1. (101)-oriented alpha-cristobalite SiO<sub>2</sub> with 4.9 Q3 Si-OH surface sites per nm², band of the umbrella of CH3 bonded to Si (3 modes per cell) at the reacting site before the step O-SiMe3* + Sn(NMe2)4 → O-Sn(NMe2)3* + SiMe3(NMe2) (earlier: SiMe3(NMe2) binds at O-H and loses NMe2 as HNMe2), 1.6 nm² cell: GGA-PBEsol (remark: not checked against measurements) IR intensity per cell with the field normal to the surface 20 km/mol